{"compound": "amorphous HfO₂/amorphous SiO₂ heterostructure", "system": "Hf atom (bonded to 5 O at 1.95 to 2.12 Å; 4.5 Å from the defect's centre; 1.3 Å into the amorphous HfO2 from the interface) at an O vacancy with added H (charge +3; 0.9 Å into the amorphous HfO2 from the interface) in a stack", "method": "PBEsol ΔSCF on HSE06 geometries", "remark": "atoms' shifts narrowly missed their lab check; one small model of the interface; includes a wider rearrangement of the stack; atoms move off their sites; the passivant doesn't stay bonded at the defect; the frozen core made Hf's shifts 21% too large in test molecules", "Hf 4f binding energy shift relative to the average inside the defect-free amorphous HfO₂ [eV]": 0.89, "initial-state Hf 4f CLS vs. the mean line of the defect-free a-HfO₂ interior [eV]": 0.78, "screening contribution to the Hf 4f binding-energy shift with respect to the average inside the a-HfO₂ without the defect [eV]": 0.11}